Formula & Space group & Case & Method & Remark & Result \\
\hline
fcc Cu Σ13 (320)[001] symmetric tilt GB with Ru at the boundary & - & substituting for Cu, 1.45 solute atoms per nm² & r2SCAN meta-GGA & the functionals differ on the solute's moment & magnetic moment of the Ru solute 0.82 Bohr magnetons \\
S substituting for C, plus added H, near the SiO$_{2}$/4H-SiC(11$\bar{2}$0) interface & - & 2.2 Å into the 4H-SiC from interface 1 & HSE06 hybrid DFT & one site in one model; includes a wider rearrangement of the stack; not checked against measurements & energy gained by moving H from an interstitial site 6.8 Å into 4H-SiC to the bound site, E$_{F}$ at the valence-band edge of 4H-SiC 1.26 eV \\
ordered GeSe$_{0.25}$S$_{0.75}$ & P$\bar{1}$, no. 2 & sulfur-site antimony, an ordered alloy, on the 2i site with 3 Ge neighbours at a mean 2.44 Å & HSE06 hybrid DFT & - & shortest Sb–Ge bond length, q = +1 2.69 Å; off-center displacement of Sb (charge state +1) 0.44 Å; shortest Sb–Ge bond length, q = 0 2.69 Å; off-center displacement of Sb (charge state 0) 0.11 Å; shortest Sb–Ge bond length, q = -1 2.68 Å; off-center displacement of Sb (charge state -1) 0.21 Å \\
reaction Br2* → 2 Br* on Al-terminated γ-TiAl(110) & - & - & RPBE//rev-vdW-DF2 & no saddle, as the path falls straight to the products; a reactant or product has no intact minimum & E$_{max}$(proposed path) − E(gas-phase reactant) -1.18 eV \\
PtAl$_{2}$ & Fm$\bar{3}$m, no. 225 & fluorite-type structure, in biaxial tension in (111), equal strains in the plane, free along its normal & r2SCAN meta-GGA & past the first instability in r2SCAN & volumetric strain under a biaxial strain of 20% 26.5 %; volumetric strain under a biaxial strain of 22% 29.9 % \\
(101) surface of α-cristobalite SiO$_{2}$ with a single-silanol density of 4.9 nm⁻² & - & O atom (in C4FeO4; bonded to C; O-C 1.15 Å; one of 2 alike) of the adsorbed product of the step Fe(CO)5 → Fe(CO)4* + CO, coverage 0.61 per nm² & r²SCAN on r²SCAN+rVV10 geometries & the product may have lower forms; less sure, as electrons probably drifted into a level that the hole pulls down & Q$_{Bader}$ of O (final state, incl. core-hole charge) -0.67 e; extra electrons in the adsorbate's Bader volumes with the core hole relative to the ground state (overestimate of charge transfer) 0.09 \\
free-standing (100) slab of polar orthorhombic (Pca21) HfO$_{2}$ with 6 cation layers & - & polar axis c, 1×2 cell, bare, doped with 2 Sc for Hf and 1 O vacancy per 51 Å² cell, dopants in the second cation layer & PBEsol on r²SCAN+rVV10 geometries & the same calculation in r2SCAN+rVV10 missed its lab check; the doped film is only metastable with the dopants in the middle; includes a rearrangement of a face with the dopants in the middle & energy of segregation from the centre of the film (negative if favourable) -0.133 eV per Sc \\
reaction Co(iPr-amd)2* → Co(CH3CH(CH3)NC(CH2)NCH(CH3)CH3)(iPr-amd)* + H* on Si-terminated CoSi2(111) precovered with 4.0 CH3 per nm² & - & 1.49 nm² cell, iPr-amd: N,N'-diisopropylacetamidinate & r²SCAN+rVV10//rev-vdW-DF2 & the same calculation in rev-vdW-DF2 missed its lab check on clean surfaces' barriers; the clean surface was searched harder than the layer; may be bound too weakly, as this method favours another spin; it binds differently on the clean surface & ΔE$_{TS}$ relative to the clean surface (gas-phase reference for both) 2.38 eV \\
amorphous In-Ga-Zn oxide (In:Ga:Zn = 1:3:6) & - & O atom (bonded to 1 In, 1 Ga and 1 Zn; 3.60 Å from the defect) at an O vacancy (charge 0; the missing O was bonded to 1 In, 1 Ga and 2 Zn; nearest metals In at 1.6 Å, Ga at 1.9 Å, Zn at 2.1 Å, Zn at 2.1 Å and Zn at 3.5 Å) & HSE06 on r²SCAN geometries & such values missed their lab check; a learned potential made the glass & ¹⁷O quadrupolar coupling constant C_Q 3.80 MHz \\
gaseous SiH3(dmp) & - & name: (3-dimethylaminopropyl)silane & G0W0@ωB97X-D3(BJ)//ωB97X-D3(BJ) & - & binding energy of occupied level 7, counted from the highest, with levels of like energy grouped 13.0 eV; binding energy of occupied level 8, counted from the highest, with levels of like energy grouped 13.4 eV; binding energy of occupied level 9, counted from the highest, with levels of like energy grouped 14.2 eV; binding energy of occupied level 10, counted from the highest, with levels of like energy grouped 14.6 eV; binding energy of occupied level 11, counted from the highest, with levels of like energy grouped 15.0 eV; binding energy of occupied level 12, counted from the highest, with levels of like energy grouped 15.6 eV \\
amorphous In-Zn-O with In:Zn = 1:1 & - & O atom (bonded to 3 In and 1 Zn at 1.95 to 2.18 Å), defect-free, quenched sample 7 & r²SCAN with semicore states & such values missed their lab check; a learned potential made the glass; the sign means little, as η is near 1 & ¹⁷O quadrupolar coupling constant C_Q -1.59 MHz \\
Ge & - & oxygen–arsenic defect pair (O$_{i}$–As$_{Ge}$), at the measured lattice, charge +1, C1 symmetry, local vibrational mode: the highest of 2, an asymmetric Ge-O-Ge stretch & HSE06 hybrid DFT & - & harmonic wavenumber for a supercell of 64 lattice sites with single-k-point sampling 867 cm⁻¹ \\
gaseous CoCp(py)⁻ & - & doublet, anion of: (cyclopentadienyl)(pyridine)cobalt & B2GP-PLYP-D3(BJ)//ωB97X-D3(BJ) & - & E$_{el}$(quartet) − E$_{el}$(doublet) 0.19 eV \\
non-crystalline In–Ga–Zn oxide with [In]:[Ga]:[Zn] = 5:1:6 & - & Zn atom (bonded to 4 O; 3.73 Å from the defect) at interstitial H (charge -1; as H on metal; nearest metals Zn at 1.6 Å, Zn at 1.9 Å, In at 2.0 Å, Zn at 2.2 Å and In at 3.4 Å) & r2SCAN meta-GGA & not checked against measurements; a learned potential made the glass; usually not the lowest form at this charge; without the cell's charged background, about 0.2 eV higher per unit of positive charge; with the core hole its sign may differ & initial-state Zn 1s core-level shift (CLS) from the mean Zn binding energy in the defect-free film -0.25 eV; initial-state ΔBE(Zn 1s) vs. the same atom without the defect -0.04 eV \\
HfZrO4 & Pc & N on O's site next to Ti on Hf's site, polar orthorhombic phase, Hf and Zr in alternate (001) planes, charge +1, on the O site with 2 Hf at 2.04 to 2.14 Å and 1 Zr at 2.17 Å & r2SCAN meta-GGA & - & Bader charge on a single O atom at 1.4 Å from the defect centre -0.88 e; Bader charge on a single O atom at 2.1 Å from the defect centre -1.29 e; Bader charge on a single O atom at 2.2 Å from the defect centre -1.28 e; Bader charge on a single O atom at 2.5 Å from the defect centre -1.30 e; Bader charge on a single Zr atom at 2.8 Å from the defect centre 2.64 e; Bader charge on a single O atom at 2.8 Å from the defect centre -1.31 e \\
c-BN & - & magnesium–magnesium defect pair (Mg$_{B}$–Mg$_{B}$), charge -1, spin 1/2, about C2v symmetry, nucleus: N with 4 B at 1.54 to 1.58 Å, 2.37 Å from the atom with the most spin, mean of 4 alike & DD-PBE0 on HSE06 geometries & - & a$_{iso}$(¹⁴N) 3.91 MHz; ¹⁴N anisotropic hyperfine constant b (A∥ = a + 2b) 2.45 MHz; C$_{Q}$(¹⁴N) 0.42 MHz; site spin magnetisation (Voronoi-cell integration) 0.036 electrons \\
bulk AlSb (F-43m) in which 3.12% of the antimony sites are occupied by oxygen (impurity density 5.4×10²⁰ cm⁻³) & - & periodic array of neutral dopants, at the undoped r2SCAN+rVV10 lattice, site symmetry 3m, no spin-orbit coupling & r2SCAN meta-GGA & not checked against measurements & calculated center energy of the second-lowest majority-spin in-gap band relative to E$_{v}$ 1.35 eV; calculated minimum energy of the second-lowest majority-spin defect band within the gap, measured from the valence-band edge 1.15 eV; calculated upper edge of the second-lowest majority-channel impurity band within the gap, above the valence-band edge 1.50 eV; filled fraction of the second-lowest in-gap impurity band (majority spin) 0.0 %; fraction of the second-lowest majority-spin impurity band in the gap localized on O 4 %; fraction of the second-lowest majority-spin in-gap impurity band localized on the neighbors of O 27 % \\
hydroxylated MgO(111), with 13.1 bridging OH per nm² & - & reaction O-H* + O-Mg(EtCp)* → (O)2Mg* + EtCpH (later ligand exchange; following O-H* + Mg(EtCp)2 → O-Mg(EtCp)* + EtCpH; the grafted Mg is bonded to one O and two OH of the surface), 0.91 nm² cell & RPBE//r²SCAN+rVV10 & r2SCAN+rVV10 missed its lab check on barriers; no saddle was found & E$_{a}$ 1.63 eV \\
WS2 & P63/mmc & 2H polytype, in tension along [10-10], other stresses relaxed & r²SCAN+rVV10 & - & ΔV/V$_{0}$ at 30% tensile strain 18.4 % \\
NiAl & Pm$\bar{3}$m, no. 221 & copper atoms randomly occupying nickel lattice sites, 25.0 per 100 lattice sites, or 50% of the Ni sites & LDA on PBEsol geometries & - & DOS at E$_{F}$ 0.22 states/(eV atom) \\
pristine (111) facet of Ag & - & ordered monolayer of the phosphonic acid C12H11O3P (R-PO(OH)2 → RPO3H* + ½ H2, R = biphenyl-4-yl), 4.63 molecules per nm², 2 per cell & optB88-vdW on rev-vdW-DF2 geometries & this kind of calculation missed its lab check; such changes were mostly too negative; noisy by about 0.05 eV & work function change upon coating -0.91 eV \\
amorphous Ga-Zn-O with Ga:Zn = 1:5 & - & O atom (bonded to 1 Ga and 2 Zn; 2.21 Å from the defect) at an O vacancy holding two H (charge +2; as one H on metal and a hydroxyl; the missing O was bonded to 2 Ga and 1 Zn; nearest metals Ga at 1.7 Å, Zn at 2.0 Å, Ga at 2.9 Å, Zn at 3.0 Å and Ga at 3.3 Å) & r2SCAN meta-GGA & such values missed their lab check; a learned potential made the glass; the sign means little, as η is near 1 & ¹⁷O quadrupolar coupling constant C_Q -4.25 MHz; η (EFG) 0.98 \\
NH$_{2}$/H-terminated AlN(10$\bar{1}$0) (one NH$_{2}$ on each top-layer Al, one H on each top-layer N) & - & Cl atom (bonded to Zr; one of 4 alike) of intact adsorbed ZrCl4, coverage 1.08 per nm² & PBEsol ΔSCF on r²SCAN+rVV10 geometries & not checked against measurements & Cl 2p3/2 binding energy shift relative to Cl bonded to Zr in gas-phase ZrCl$_{4}$ -3.51 eV \\
β-Si$_{3}$N$_{4}$(0001) functionalized with 6.0 Si–H bonds per nm² and 6.0 NH per nm² & - & recoil ejection of H from the surface, kick along the outward normal to the H atom, which has 1 H-N bond to the surface and lies 0.37 Å below the highest atom, 1.50 nm² cell at 0 K & r²SCAN molecular dynamics & not checked against measurements & estimated final outward KE of ejected H following a recoil of 5.23 eV 0.16 eV; estimated final outward KE of ejected H following a recoil of 7.047 eV 2.07 eV \\